Simulation summary

CdSiN2 (No. 33) (reaction: release_N2) was studied in the RPA on a reaction (on r²SCAN's orbitals), where its energy cost of N2 loss within the random-phase approximation (RPA) equals -0.40 eV per molecule.